DFT results

MgCdZnO3 in Imm2, orthorhombic, (100) face, thickness t = 10.0 Å by PBEsol => average nearest-neighbor distance ⟨d_NN⟩ 1.973 Å, film thickness measured between the outermost atomic centers 8.505 Å, shortest interatomic contact 1.873 Å